DFT results

Compound, Symmetry, Case, Method, Remark, Result
Ce-doped polar orthorhombic Hf₀.₅Zr₀.₅O₂ (Pca2₁) with Ce on 12.5% of cation sites, -, "(001) film at +2% biaxial strain, one quasi-random Hf14Zr14Ce4O64 cell, single domain, axis 1 the long one and 3 along the polarization as counted from fluorite", r²SCAN, not checked against measurements, stiffness matrix element C44 78 GPa; stiffness matrix element C55 50 GPa; stiffness matrix element C66 86 GPa
clean cobalt (0001) surface, -, "reaction MoO2Cl2 → MoO2Cl* + Cl* at a full inhibitor layer of (dimethylamino)trimethylsilane (bound by SiMe3(NMe2) → SiC5H14N* + ½ H2; 2.0 per nm²), less one molecule per cell,, 1.47 nm² cell", r2SCAN+rVV10, not checked against measurements, "ΔE, separated reactants → adsorbed products -3.43 eV"
silicon, Fd3̄m, "bismuth replacing silicon at the Frank partial dislocation bordering an inserted extra plane, Burgers vector 1/3⟨111⟩, line along ⟨110⟩, fault plane (111), core structure: 5/7 ring, with every atom fourfold, one defect per 15.4 Å of line", HSE06 on r2SCAN geometries, the same calculation in r2SCAN missed its lab check, "defect–dislocation interaction energy at defect charge q = +1, with attraction counted as positive 0.72 eV"
gaseous InH2(OMe)⁺, -, "doublet, cation of: dihydrido(methoxo)indium", ωB97X-D3(BJ), -, zero-point vibrational energy (ZPVE) 1.388 eV; lowest harmonic vibrational frequency 66 cm^-1; highest harmonic frequency 3155 cm^-1
zinc-blende BP, F-43m, "C on B's site, charge +1", r²SCAN, -, C off-site displacement Δr 0.00 Å
MoOI₄* → MoOI₃* + I* on the Si-terminated Mo₃Si(110) surface, -, -, r2SCAN+rVV10//rev-vdW-DF2, the same calculation in rev-vdW-DF2 missed its lab check, activation barrier relative to the adsorbed reactant 0.23 eV; energy of the activated complex relative to the reactant in the gas phase -4.39 eV
isolated neutral Ti–Pb diatomic system, -, "lowest electronic state found, spin-unrestricted", scalar-relativistic MP2, unlike r2SCAN's, number of spin-up minus spin-down electrons with the atoms 1.5 Å apart 0.00; number of spin-up minus spin-down electrons with the atoms 1.8 Å apart 0.00; number of spin-up minus spin-down electrons with the atoms 2 Å apart 0.00; number of spin-up minus spin-down electrons with the atoms 2.2 Å apart 2
the gas-phase dissociative electron attachment e⁻ + InH3(C2H4) → InH2(C2H4) + H⁻, -, -, CCSD(T)//ωB97X-D3(BJ), not checked against measurements, thermodynamic threshold energy at 0 K 2.31 eV
W at the (213̄1) TB in hcp Ru, -, one solute atom per 0.93 nm², PBEsol, only its sign in r2SCAN was checked against measurements, "change in ideal work of separation per segregant atom, Rice-Wang thermodynamic model, segregant at its most favourable site on either fracture surface (negative if embrittling) -0.09 eV"
gas-phase DI process e⁻ + GaH(OH) → 2e⁻ + GaH⁺ + OH, -, -, PBE0-D3(BJ)//ωB97X-D3(BJ), not checked against measurements, thermodynamic threshold energy at 0 K 11.27 eV
reaction RhCp(CO)2* + H* → Rh(CO)2* + CpH* on Rh(111) precovered with 12.7 H per nm², -, 1.57 nm² cell, rev-vdW-DF2, "this method missed its lab check on clean surfaces' barriers; the barrier may be too high, as the path starts above the reactants' lowest state; no saddle was found on the path", "activation energy along the proposed path, from separately adsorbed reactants 2.43 eV"
the reaction CH2C* → CHC* + H* on Si/Ti-terminated C54-TiSi2(131) (axes a < b < c), -, -, rev-vdW-DF2, this method missed its lab check, activation barrier relative to the adsorbed reactant 1.07 eV
the aqueous reaction H2O2 + SiH2(OH)(SiH2OH) → H2O + SiH2(OH)(OSiH2OH), -, "undissociated molecules at 1 mol/L in pure water, no explicit solvent", PBE0-D3(BJ)/SMD//B3LYP-D4, checked against only a few measurements, Gibbs free energy change for the reaction at 25 °C -543.8 kJ/mol
amorphous In-Ga-Zn oxide (In:Ga:Zn = 5:1:6), -, "O atom (bonded to 2 In, 1 Ga and 1 Zn; 2.63 Å from the defect) at an O vacancy holding one H (charge -1; as H on metal; the missing O was bonded to 3 In; nearest metals In at 1.9 Å, In at 2.2 Å, In at 2.4 Å, In at 2.5 Å and Ga at 3.6 Å)", r²SCAN, "not checked against measurements; a learned potential made the glass; it may ionize in a larger cell; metals trap two of the electrons, and in HSE06 such forms are almost never as stable as charge +1; includes a lasting rearrangement of the glass; without the cell's charged background, about 0.2 eV higher per unit of positive charge; with the core hole its sign may differ", initial-state chemical shift of the O 1s binding energy from its mean in the defect-free film 0.53 eV; initial-state ΔBE(O 1s) vs. the same atom without the defect 0.17 eV
the gas-phase reaction MoCl2(OiPr)3 → MoCl(OiPr)3 + Cl, -, -, ωB97M(2)//PBE0-D3(BJ), -, bond dissociation enthalpy at 298 K 297.7 kJ/mol
solid In(acac)(Me)2, -, "molecular crystal, space group P-1, 2 formula units per primitive cell", PBE0-D4//rev-vdW-DF2, "the same calculation in rev-vdW-DF2 missed its lab check on differences between like compounds; melting and decomposition are ignored; this method overstates metal-organics' vapor pressures, on average over tenfold", decimal logarithm of the saturated vapour pressure in Pa at 0 °C 0.1; decimal logarithm of the saturated vapour pressure in Pa at 25 °C 1.5; decimal logarithm of the saturated vapour pressure in Pa at 50 °C 2.7; decimal logarithm of the saturated vapour pressure in Pa at 100 °C 4.5; temperature at which the vapour pressure of the solid reaches 1 Torr 311 K
gas-phase DEA reaction CF₂ClBr + e⁻ → CF₂Cl + Br⁻, -, -, r2SCAN-D4//ωB97X-D3(BJ), not checked against measurements, thermodynamic threshold energy at 0 K -0.67 eV
rutile TiO2, P42/mnm, "interstitial H, charge 0, spin 1/2, about C1 symmetry, nucleus: Ti with 6 O at 1.91 to 2.00 Å, 3.5 Å from the atom with the most spin", DD-PBE0 on HSE06 geometries, "hardly checked against measurements for such a metal; the orbital term is left out, and may be large", A_dip(⁴⁷Ti) (A∥ = A_iso + 2A_dip) -0.61 MHz
amorphous InGaZnO_x (In/Ga/Zn molar ratio 1/1/2), -, "O atom (bonded to 2 Ga and 1 Zn; 2.99 Å from the defect) at an O vacancy (charge 0; the missing O was bonded to 1 In and 2 Ga; nearest metals Ga at 1.5 Å, Ga at 1.6 Å, In at 2.3 Å, Zn at 3.1 Å and Ga at 3.4 Å)", LAK on r2SCAN geometries, such values missed their lab check; a learned potential made the glass, C_Q (e²qQ/h) of ¹⁷O -4.30 MHz
clean CoSi₂(111) with the surface stacking sequence Si/Co/Si, -, "C atom (in C4F5; bonded to 2 F and C, and to Si of the surface; one of 2 alike) of reacted hexafluorobutadiene (split into C4F5 (on Co and Si) and F (on Si)), coverage 0.91 per nm²", r2SCAN ΔSCF on r2SCAN+rVV10 geometries, "its lab check passed, but had no case like this; other products may be lower", C 1s core-electron binding energy (CEBE) from EF on a scale anchored to one measured line 287.32 eV
amorphous SiO2 with 4.1 OH per nm², -, "reaction O-H* + MoF6 → O-MoF5* + HF at a full inhibitor layer of (dimethylamino)trimethylsilane (bound by SiMe3(NMe2) + H* → SiC3H9* + C2H7N; 2.8 per nm²), less one molecule per cell,, 1.45 nm² cell, gas at 10 Pa", transition-state theory on rev-vdW-DF2//r2SCAN+rVV10, not checked against measurements; one patch of a glass that a learned potential made; the slab has a lower form; with estimated vibrations, "common logarithm of the net per-site reaction rate in s⁻¹ at 250 °C, competition from other reactions ignored -7.6; common logarithm of the net per-site reaction rate in s⁻¹ at 400 °C, competition from other reactions ignored -6.0; common logarithm of the net per-site reaction rate in s⁻¹ at 550 °C, competition from other reactions ignored -4.9"
S substituting for Ni at the coincidence interface of NiAl(110) with O-terminated α-quartz SiO2(0001), -, "substituting for Ni on the interface plane, one solute atom per 1.74 nm², matched at 15:8 surface cells, rotated by 30°, SiO2 strained by 2.9% and 0.8%", r²SCAN, "not checked against measurements; an idealized interface, with no sites tried inside the SiO2; the partner has distorted; the solute relaxes over 1 Å off that site", segregation energy relative to a substitutional site in bulk NiAl (negative = favorable segregation) -3.62 eV
2H-MoTe₂ (P63/mmc) with 12.5% of the Mo atoms replaced by Ta (1.6×10²¹ cm⁻³), -, "bulk layered crystal, periodic array of neutral dopants, at the undoped r2SCAN+rVV10 lattice, no spin-orbit coupling", HSE06 on r2SCAN+rVV10 geometries, not checked against measurements, magnetic moment per dopant atom 0.33 μ_B; μ(Ta) 0.04 μ_B; spin moment on the atoms adjacent to Ta 0.00 μ_B
F-43m InAs host with zinc incorporated at 3.12% of the indium lattice positions (5.6×10²⁰ cm⁻³), -, "periodic array of neutral dopants, at the undoped r2SCAN+rVV10 lattice, no spin-orbit coupling", TASK on r2SCAN geometries, not checked against measurements, hole Fermi energy Ev − EF of the undoped host at equal hole density in the rigid-band approximation 0.188 eV; rigid-band DOS at EF of the host at the same p-type carrier concentration 4.5e+21 per eV per cm³